Crystal  System  Functional  Remark  Reaction energy per H2O taken up by the bare film (negative if exothermic) [eV]
vacuum-separated Hf0.5Zr0.5O2 (011) slab containing 8 cation planes and constructed from the non-centrosymmetric orthorhombic structure (space group Pca2_1)  polar axis along c, alternating Hf and Zr planes, 2 H2O adsorbed per 37 Å² surface cell on each side  r²SCAN on r²SCAN+rVV10 geometries  the same calculation in r2SCAN+rVV10 missed its lab check; includes the effect of the field from its faces' net charge; the bare film is only metastable; it may have no barrier to the lower form; only metastable  -1.644
substrate-free ZrO2 film 6 cation layers thick, cut parallel to the (110) plane of the tetragonal P42/nmc crystal  top and bottom surfaces each with 2 H2O added per 26 Å², Miller indices of the 3.6 × 3.6 × 5.2 Å cell  HSE06 on r²SCAN+rVV10 geometries  the same calculation in r2SCAN+rVV10 missed its lab check; the bare film is only metastable  -1.570